Calculated properties

A V_{Si}^× center (site 1 of 3) in monoclinic Si3Ge3N8 in Pm (28-atom cell, μi = μi(pure element)) was studied in DFT-PBE (remark: doubtful: it includes the strain energy of another functional's geometry), where its formation energy E_f equals 10.90 eV.
A neutral Si vacancy in Hf2Si in I4/mcm (24-atom cell, Si-rich) was studied in DFT-PBE (remark: doubtful: it includes the strain energy of another functional's geometry), where its formation energy E_f equals 3.37 eV.
A Pt_{Ca}^× center in cubic calcium platinum oxide (CaPt3O4) in Pm-3n (32-atom cell, μi = μi(pure element)) was studied in DFT-PBE, where its formation energy E_f equals 8.94 eV.
A Cd_{As}^× center in tetragonal platinum cadmium arsenide (Pt5CdAs) in P4/mmm (28-atom cell, μi = μi(pure element)) was studied in PET-OMAD-S (machine-learned potential), where its formation energy E_f equals 2.08 eV.
A V_{S}^× center (next to 3 Ta) in trigonal MoTaS2Se2 in P3m1 (24-atom cell, μi = μi(pure element)) was studied in vdW-DF-cx (remark: doubtful: it includes the strain energy of another functional's geometry), where its formation energy E_f equals 3.37 eV.
Within DFT (LDA), a V_{N}^× center (site 1 of 6) in triclinic indium gallium aluminum nitride (InGa2Al3N6) in P1 (24-atom cell, μi = μi(pure element)) (remark: doubtful: it includes the strain energy of another functional's geometry) is found to have a formation energy E_f of 4.47 eV.
A Se_{Sb}^× center (next to 3 Se and 3 Te) in a sheet of BiSb3Se3Te3 (20-atom cell, μi = μi(pure element)) was studied in PET-OMat-S (machine-learned potential), where its formation energy E_f equals 1.11 eV.
Within SevenNet-l3i5 (machine-learned potential), a V_{Zn}^× center in tetragonal rubidium zinc arsenide (RbZn4As3) in P4/mmm (32-atom cell, μi = μi(pure element)) is found to have a formation energy E_f of 0.95 eV.
Within PET-OMat-S (machine-learned potential), a V_{Te}^× center (next to 2 Co and 1 Pd) in monoclinic cobalt palladium telluride (CoPdTe4) in P2/m ((001) biaxial strain ε = -1.6% ({10-10} in hexagonal indices), 24-atom cell, elemental reference states) is found to have a formation energy E_f of 1.37 eV.
Within WC, a V_{Si}^× center (site 2 of 4) in monoclinic SiGe in Pm (in the germanium-rich limit, using a cell of 32 atoms) (remark: doubtful: it includes the strain energy of another functional's geometry) is found to have a formation energy E_f of 2.59 eV.
A Si_{i}^× center in tetragonal SnSi3Ge4 in P-4m2 (32-atom cell, μi = μi(pure element)) was studied in DFT-PBEsol (remark: doubtful: it includes the strain energy of another functional's geometry), where its formation energy E_f equals 2.81 eV.
A V_{Zr}^× center in rhombohedral strontium zirconium nitride (SrZrN2) in R-3m (28-atom cell, μi = μi(pure element)) was studied in DFT (LDA), where its formation energy E_f equals 11.48 eV.
Within DFT (LDA), a V_{S}^× center in zinc-blende ZnS (in the zinc-rich limit, using a cell of 32 atoms) (remark: doubtful: it includes the strain energy of another functional's geometry) is found to have a formation energy E_f of 2.50 eV.
Within SCAN, a V_{N}^× center in trigonal WN (tungsten mononitride) in P3m1 (biaxially strained by +1% in the (0001) plane, supercell of 36 atoms, tungsten-rich) (remark: doubtful: it includes the strain energy of another functional's geometry) is found to have a formation energy E_f of -0.61 eV.
Within PET-OMat-S (machine-learned potential), a neutral Ga vacancy in ScGaN2 in R-3m (28-atom cell, from the pure elements) is found to have a formation energy E_f of 4.96 eV.
A Bi_{Te}^× center (site 3 of 6) in monoclinic Bi5SbTe9 in Cm (30-atom cell, μi = μi(pure element)) was studied in PBE+D3(BJ), where its formation energy E_f equals 0.71 eV.